Simulation summary

GGA-PBEsol predicts that GeNiPdSi (010) (No. 11) (5.1 Å film) has a work function φ of 4.55 eV.

GGA-PBE gives CaGa2Pb2Zr (010) (No. 38) (8.7 Å film) an average DOS within approximately ±0.2 eV of the Fermi level of 0.586 states/eV per atom.

RPBE predicts that a (0001) surface slab of IrRu2 (about 13 Å thick ({111} on the underlying cubic axes)) has an average DOS within approximately ±0.2 eV of the Fermi level of 1.166 states/eV per atom.

GGA-PBE gives CHf3N2 (001) (No. 139) (13.8 Å film) a mean NN distance of 2.242 Å, a film thickness t from the outermost nuclear positions of 11.56 Å and a min. internuclear distance of 2.163 Å.